Simulation summary

r²SCAN predicts that an O atom (bonded to 4 Zn; 2.49 Å from the defect) at an O vacancy (charge +2; the missing O was bonded to 1 In and 3 Zn; nearest metals Zn at 2.2 Å, In at 2.3 Å, Zn at 2.3 Å, Zn at 2.5 Å and Zn at 3.3 Å) in amorphous indium-zinc oxide (1:5 In:Zn) (remark: such values missed their lab check; a learned potential made the glass) has a ¹⁷O quadrupolar coupling constant C_Q of 1.44 MHz and an asymmetry parameter of the nuclear quadrupole interaction of 0.58.
HSE06-D3(BJ)//r2SCAN+rVV10 gives the etch step SOCl2(g) → Cl (on 4 Sr) + SOCl (on 1 O and 3 Sr), with the surface's Ti-O, Sr-O, Sr-O and Sr-O parted (SOCl2 breaking its S-Cl bond) on bare tetragonal SrTiO3(001), SrO-ended (1.21 nm² cell) (remark: not checked against measurements; a higher saddle may lie on the way; a lower path may exist; the path starts from an adduct; the saddle covers only a later part of the step; the saddle covers only part of the step; the saddle may be that of another motion) a reverse activation barrier, Ea,rev of 0.98 eV.